calcium manganese oxide in Pnma, start: r²SCAN / spin-polarised G₀W₀@r²SCAN / energy of the lowest unoccupied d state above the CBM (G0W0 from r2SCAN): 0.00 eV
VB2O4 in P21, start: r²SCAN / spin-polarised G₀W₀@r²SCAN / energy of the lowest unoccupied d state above the CBM (G0W0 from r2SCAN): 0.00 eV
vanadium(II) oxide in Pmmn, start: r²SCAN / spin-polarised G₀W₀@r²SCAN / energy of the lowest unoccupied d state above the CBM (G0W0 from r2SCAN): 0.12 eV
ferrous molybdate in P2/c, start: r²SCAN / spin-polarised G₀W₀@r²SCAN / energy of the lowest unoccupied d state above the CBM (G0W0 from r2SCAN): 0.00 eV
BiFeO4 in P2/c, start: r²SCAN / spin-polarised G₀W₀@r²SCAN / energy of the lowest unoccupied d state above the CBM (G0W0 from r2SCAN): 1.08 eV
Mn2FeRuO6 (manganese iron ruthenium oxide) in R3, start: r²SCAN / spin-polarised G₀W₀@r²SCAN / energy of the lowest unoccupied d state above the CBM (G0W0 from r2SCAN): 0.00 eV
SrPbLaFeO6 in P21, start: r²SCAN / spin-polarised G₀W₀@r²SCAN / energy of the lowest unoccupied d state above the CBM (G0W0 from r2SCAN): 0.00 eV
perovskite potassium vanadium trifluoride in Pm-3m, start: r²SCAN / spin-polarised G₀W₀@r²SCAN / energy of the lowest unoccupied d state above the CBM (G0W0 from r2SCAN): 2.03 eV
V3(BO3)2 in Pnnm, start: r²SCAN / spin-polarised G₀W₀@r²SCAN / energy of the lowest unoccupied d state above the CBM (G0W0 from r2SCAN): 0.26 eV
BaFe2S4 (barium iron sulfide) in I422, start: r²SCAN / spin-polarised G₀W₀@r²SCAN / energy of the lowest unoccupied d state above the CBM (G0W0 from r2SCAN): 0.00 eV
rock-salt nickelous oxide, start: r²SCAN / spin-polarised G₀W₀@r²SCAN / energy of the lowest unoccupied d state above the CBM (G0W0 from r2SCAN): 0.24 eV
ferberite (ferrous tungstate) in P2/c, start: r²SCAN / spin-polarised G₀W₀@r²SCAN / energy of the lowest unoccupied d state above the CBM (G0W0 from r2SCAN): 0.00 eV
iron monosulfide in Cmc21, start: r²SCAN / spin-polarised G₀W₀@r²SCAN / energy of the lowest unoccupied d state above the CBM (G0W0 from r2SCAN): 0.00 eV